Computed values

SevenNet-0 (machine-learned potential) gives neutral V_N (next to 2 Nb and 4 Ti) in Ti2Nb2CN3 (space group Cmmm, No. 65) (32-atom supercell, referenced to the pure elements) a defect formation enthalpy ΔHf of 1.96 eV. rSCAN predicts that neutral S_Se (site 1 of 2) in Zn3SSe2 (space group P6_3mc, No. 186) (36-atom supercell, referenced to the pure elements) (remark: doubtful: it includes the strain energy of another functional's geometry) has a defect formation enthalpy ΔHf of -0.20 eV.